Relaxed structures from a DFT study of these cases:
- bulk wurtzite Al0.75Y0.25N; ordered alloy with zigzag chains of the rarer cation, stress-free
- bulk rock-salt TaC; stress-free
- a shorted capacitor of wurtzite Al0.75Y0.25N (0001) between Ta-ended TaC(111) electrodes; 8 cation planes thick, ordered alloy with zigzag chains of the rarer cation, rock-salt TaC strained to fit the film, abrupt single-domain model

They can include metastable forms, forms that only their symmetry keeps from distorting, and reference structures, such as a clean host or a free molecule. Many lattices were held, and may come from another functional. Learned potentials proposed many of the starting structures, and made any amorphous part.

A periodic stack of film and electrode (24 Al, 12 C, 32 N, 16 Ta and 8 Y atoms), relaxed in r2SCAN+rVV10 with its third lattice vector free:
92
Lattice="6.4984 0 0 -3.4412 5.7344 0 1.7601 -0.8988 30.3788" pbc="T T T"
Y 2.944 5.651 0.018
N 1.562 3.108 1.807
N 0.039 5.636 1.78
N 4.798 2.88 1.906
N 6.461 -0.028 2.344
Al -0.063 3.86 2.442
Al 4.859 0.976 2.536
Y 1.826 1.081 2.642
Al 3.158 3.822 2.551
N 4.561 1.057 4.378
N 3.086 3.531 4.392
N -0.145 3.81 4.422
N 1.651 0.988 4.929
Al 4.713 2.824 5.033
Y 6.286 -0.124 5.106
Al 3.227 -0.048 5.138
Al 1.48 2.867 5.137
N 3.495 -0.134 6.967
N 4.782 2.864 6.992
N 1.528 3.141 6.967
N 6.414 -0.054 7.438
Al -0.087 3.844 7.625
Al 4.845 0.972 7.688
Y 1.771 1.059 7.654
Al 3.14 3.812 7.683
N 4.582 1.069 9.526
N 3.103 3.532 9.522
N -0.148 3.807 9.572
N 1.664 0.994 9.977
Y 6.316 -0.116 10.189
Al 4.719 2.828 10.179
Al 3.223 -0.026 10.253
Al 1.497 2.85 10.252
N 3.452 -0.126 12.102
N 4.778 2.865 12.122
N 1.517 3.102 12.1
N 6.389 -0.069 12.48
Al -0.098 3.837 12.722
Y 1.713 1.026 12.82
Al 4.844 0.963 12.79
Al 3.13 3.818 12.794
N 4.617 1.076 14.628
N 3.124 3.563 14.635
N -0.129 3.813 14.68
N 1.609 0.958 15.202
Al 3.246 -0.022 15.319
Al 4.745 2.842 15.287
Al 1.515 2.863 15.331
Y 6.195 -0.183 15.572
N 3.691 -0.06 17.12
N 1.695 3.259 17.142
N 4.896 2.927 17.272
Y 1.89 1.113 17.762
N 6.515 0.004 17.93
Al 0.061 3.929 17.866
Al 4.92 1.047 18.074
Al 3.259 3.84 18.073
Ta 6.57 0.039 20.268
Ta 4.897 2.938 20.345
Ta 3.384 0.019 20.429
Ta 1.601 2.971 20.427
C 1.688 1.024 21.481
C 4.953 1.032 21.526
C -0.045 3.866 21.534
C 3.24 3.895 21.52
Ta -1.675 4.863 22.714
Ta 0.032 1.969 22.772
Ta 3.284 1.988 22.786
Ta 1.576 4.844 22.753
C 3.361 0.081 24.036
C 6.604 0.075 24.032
C 1.644 2.933 24.023
C 4.884 2.936 24.019
Ta 1.705 1.034 25.337
Ta -0.003 3.912 25.281
Ta 3.241 3.92 25.272
Ta 4.938 1.018 25.374
C -1.661 4.87 26.473
C 1.576 4.856 26.514
C 0.064 1.976 26.638
C 3.296 1.966 26.652
Ta 3.353 -0.029 27.719
Ta 6.624 -0.004 27.679
Ta 1.661 3.011 27.698
Ta 4.914 3.014 27.668
N 6.444 0.207 29.721
N 4.927 2.676 29.693
N 1.647 2.897 29.797
N 3.465 0.134 29.865
Al 5.01 -0.891 30.267
Al 3.299 1.953 30.32
Al 6.531 1.953 30.351
